Calculated properties

amorphous In-Ga-Zn oxide (In:Ga:Zn = 5:1:6), O atom (bonded to 3 In and 1 Zn; to 2 In and 1 Zn without the defect; 2.79 Å from the defect) at interstitial H (charge -1; as a hydroxyl; nearest metals Zn at 2.1 Å, In at 2.4 Å, Zn at 2.5 Å, Zn at 2.6 Å and Zn at 2.9 Å)
functional: LAK on r2SCAN geometries
remark: such values missed their lab check; a learned potential made the glass; the structure isn't a minimum in HSE06; it may ionize in a larger cell; metals trap two of the electrons, and in HSE06 such forms are almost never as stable as charge +1; includes a lasting rearrangement of the glass
NQCC C_Q for ¹⁷O: -1.41 MHz

amorphous In-Ga-Zn-O (In:Ga:Zn = 2:1:2), O atom (bonded to 3 In and 1 Ga; to 3 In without the defect; 3.12 Å from the defect) at an O vacancy holding one H (charge -1; as H on metal; the missing O was bonded to 3 In and 1 Ga; nearest metals Ga at 1.6 Å, In at 2.2 Å, In at 2.4 Å, In at 2.5 Å and Ga at 3.4 Å)
functional: HSE06 on r2SCAN geometries
remark: such values missed their lab check; a learned potential made the glass; it may ionize in a larger cell; metals trap two of the electrons, and in HSE06 such forms are almost never as stable as charge +1; includes a lasting rearrangement of the glass
NQCC C_Q for ¹⁷O: 3.84 MHz

amorphous In-Ga-Zn-O (In:Ga:Zn = 3:1:1), O atom (bonded to 3 In; 2.94 Å from the defect) at an O vacancy holding one H (charge +1; as H on metal; the missing O was bonded to 1 In and 3 Zn; nearest metals Zn at 2.0 Å, Zn at 2.1 Å, Zn at 2.4 Å, In at 2.5 Å and In at 3.0 Å)
functional: HSE06 on r2SCAN geometries
remark: such values missed their lab check; a learned potential made the glass
NQCC C_Q for ¹⁷O: 5.30 MHz

a-InGaO (In:Ga = 3:1), O atom (bonded to 1 In and 2 Ga; 3.38 Å from the defect) at interstitial H (charge +1; as a hydroxyl; nearest metals In at 2.6 Å, In at 2.7 Å, In at 2.8 Å, Ga at 2.9 Å and In at 3.5 Å)
functional: HSE06 on r2SCAN geometries
remark: such values missed their lab check; a learned potential made the glass
NQCC C_Q for ¹⁷O: 5.33 MHz

low-density non-crystalline InGaZnO4 (mass density 4.75 g/cm³), O atom (bonded to 2 In and 1 Zn; 3.92 Å from the defect) at interstitial H (charge -1; as a hydroxyl; nearest metals Ga at 2.3 Å, In at 2.6 Å, Zn at 3.0 Å, Ga at 3.1 Å and In at 3.1 Å)
functional: LAK on r2SCAN geometries
remark: such values missed their lab check; a learned potential made the glass; metals trap two of the electrons, and in HSE06 such forms are almost never as stable as charge +1
NQCC C_Q for ¹⁷O: 4.62 MHz

amorphous In-Ga-Zn-O (In:Ga:Zn = 1:3:2), O atom (of a hydroxyl; neighbours Ga at 1.89 Å (which has 4 O), Zn at 2.19 Å (5 O); H at 0.966 Å; 0.97 Å from the defect) at interstitial H (charge -1; as a hydroxyl; nearest metals Ga at 2.4 Å, Zn at 2.7 Å, Ga at 2.9 Å, In at 3.1 Å and In at 3.2 Å)
functional: HSE06 on r2SCAN geometries
remark: such values missed their lab check; a learned potential made the glass; metals trap two of the electrons, and in HSE06 such forms are almost never as stable as charge +1; includes a lasting rearrangement of the glass
NQCC C_Q for ¹⁷O: -7.05 MHz
quadrupolar asymmetry parameter η_Q: 0.68

amorphous In-Ga-Zn oxide (In:Ga:Zn = 1:2:1), O atom (bonded to 1 In and 2 Ga; 3.58 Å from the defect) at an O vacancy holding two H (charge +2; as one H on metal and a hydroxyl; the missing O was bonded to 1 Ga and 3 Zn; nearest metals Zn at 1.8 Å, Zn at 1.9 Å, Zn at 2.1 Å, Ga at 2.4 Å and In at 3.4 Å)
functional: r²SCAN
remark: such values missed their lab check; a learned potential made the glass
NQCC C_Q for ¹⁷O: 5.46 MHz
quadrupolar asymmetry parameter η_Q: 0.45

amorphous In-Ga-Zn-O (In:Ga:Zn = 1:1:4), O atom (bonded to 1 In, 1 Ga and 2 Zn; 2.67 Å from the defect) at interstitial H (charge +1; as a hydroxyl; nearest metals Zn at 2.4 Å, Ga at 2.5 Å, Zn at 2.7 Å, Zn at 2.7 Å and Zn at 2.7 Å)
functional: HSE06 on r2SCAN geometries
remark: such values missed their lab check; a learned potential made the glass; includes a lasting rearrangement of the glass
NQCC C_Q for ¹⁷O: 3.68 MHz

amorphous In-Ga-Zn-O (In:Ga:Zn = 1:1:2), O atom (bonded to 1 In and 2 Ga; 3.69 Å from the defect) at interstitial H (charge -1; as a hydroxyl; nearest metals Ga at 2.4 Å, In at 2.6 Å, Zn at 2.9 Å, Ga at 3.1 Å and Ga at 3.3 Å)
functional: HSE06 on r2SCAN geometries
remark: such values missed their lab check; a learned potential made the glass; metals trap two of the electrons, and in HSE06 such forms are almost never as stable as charge +1; includes a lasting rearrangement of the glass
NQCC C_Q for ¹⁷O: 6.19 MHz

a-Ga2O3, O atom (bonded to 3 Ga; 3.01 Å from the defect) at interstitial H (charge -1; as a hydroxyl; nearest metals Ga at 2.6 Å, Ga at 2.6 Å, Ga at 2.8 Å, Ga at 2.8 Å and Ga at 2.9 Å)
functional: r²SCAN
remark: such values missed their lab check; a learned potential made the glass; metals trap two of the electrons, and in HSE06 such forms are almost never as stable as charge +1
NQCC C_Q for ¹⁷O: 6.65 MHz
quadrupolar asymmetry parameter η_Q: 0.37

amorphous In-Ga-Zn-O (In:Ga:Zn = 2:1:1), O atom (bonded to 1 In and 3 Zn at 2.00 to 2.11 Å), sample 3, generated by quenching, no defect introduced
functional: r²SCAN
remark: such values missed their lab check; a learned potential made the glass; the sign means little, as η is near 1
NQCC C_Q for ¹⁷O: 2.60 MHz
quadrupolar asymmetry parameter η_Q: 0.96

amorphous In-Ga oxide (In:Ga = 2:1), O atom (bonded to 3 In; 3.15 Å from the defect) at interstitial H (charge -1; as a hydroxyl; nearest metals Ga at 2.4 Å, In at 2.7 Å, In at 2.8 Å, In at 2.8 Å and In at 3.2 Å)
functional: LAK on r2SCAN geometries
remark: such values missed their lab check; a learned potential made the glass; it may ionize in a larger cell; metals trap two of the electrons, and in HSE06 such forms are almost never as stable as charge +1
NQCC C_Q for ¹⁷O: 4.31 MHz

amorphous In-Ga-Zn oxide (In:Ga:Zn = 10:1:1), O atom (neighbours Ga at 1.87 Å (which has 4 O), In at 2.11 Å (4 O), In at 2.15 Å (5 O); 2.5 Å from the defect) at an O vacancy (charge 0; the missing O was bonded to 3 In; nearest metals In at 1.8 Å, In at 2.3 Å, In at 2.3 Å, In at 3.1 Å and In at 3.6 Å)
functional: LAK on r2SCAN geometries
remark: such values missed their lab check; a learned potential made the glass; it may ionize in a larger cell
NQCC C_Q for ¹⁷O: 3.34 MHz
quadrupolar asymmetry parameter η_Q: 0.52

a-InZnO (In:Zn = 1:3), O atom (bonded to 1 In and 3 Zn; 2.99 Å from the defect) at interstitial H (charge -1; as H on metal; nearest metals In at 2.0 Å, In at 2.1 Å, Zn at 2.4 Å, Zn at 2.6 Å and Zn at 2.7 Å)
functional: HSE06 on r2SCAN geometries
remark: such values missed their lab check; a learned potential made the glass; usually not the lowest form at this charge
NQCC C_Q for ¹⁷O: -2.63 MHz

amorphous In-Ga-Zn-O (In:Ga:Zn = 4:2:3), O atom (bonded to 2 In and 1 Zn; 3.82 Å from the defect) at interstitial H (charge -1; as a hydroxyl; nearest metals Zn at 2.3 Å, Ga at 2.3 Å, Zn at 2.6 Å, Zn at 2.7 Å and In at 2.7 Å)
functional: LAK on r2SCAN geometries
remark: such values missed their lab check; a learned potential made the glass; metals trap two of the electrons, and in HSE06 such forms are almost never as stable as charge +1
NQCC C_Q for ¹⁷O: 5.29 MHz

amorphous In-Ga-Zn oxide (In:Ga:Zn = 3:1:2), O atom (bonded to 2 In and 1 Ga at 1.82 to 2.18 Å), defect-free, quenched sample 5
functional: HSE06 on r2SCAN geometries
remark: such values missed their lab check; a learned potential made the glass
NQCC C_Q for ¹⁷O: 5.45 MHz

a-InZnO (In:Zn = 1:5), O atom (bonded to 4 Zn; 3.86 Å from the defect) at interstitial H (charge -1; as a hydroxyl; nearest metals Zn at 2.3 Å, Zn at 2.4 Å, Zn at 2.4 Å, Zn at 2.5 Å and In at 2.8 Å)
functional: HSE06 on r2SCAN geometries
remark: such values missed their lab check; a learned potential made the glass; it may ionize in a larger cell; metals trap two of the electrons, and in HSE06 such forms are almost never as stable as charge +1
NQCC C_Q for ¹⁷O: 2.58 MHz

a-GaZnO (Ga:Zn = 1:5), O atom (of a hydroxyl; neighbours Zn at 2.02 Å (which has 4 O), Zn at 2.11 Å (5 O), Zn at 2.12 Å (4 O); H at 0.968 Å; 0.97 Å from the defect) at interstitial H (charge +1; as a hydroxyl; nearest metals Zn at 2.3 Å, Zn at 2.4 Å, Zn at 2.5 Å, Zn at 2.7 Å and Zn at 2.7 Å)
functional: r²SCAN
remark: such values missed their lab check; a learned potential made the glass; includes a lasting rearrangement of the glass
NQCC C_Q for ¹⁷O: -6.28 MHz
quadrupolar asymmetry parameter η_Q: 0.56

a-InGaO (In:Ga = 1:1), O atom (bonded to 1 In and 2 Ga; 3.76 Å from the defect) at an O vacancy holding one H (charge +1; as H on metal; the missing O was bonded to 1 In and 3 Ga; nearest metals Ga at 1.8 Å, In at 2.0 Å, Ga at 2.5 Å, Ga at 2.7 Å and Ga at 3.0 Å)
functional: r²SCAN
remark: such values missed their lab check; a learned potential made the glass
NQCC C_Q for ¹⁷O: 5.20 MHz
quadrupolar asymmetry parameter η_Q: 0.56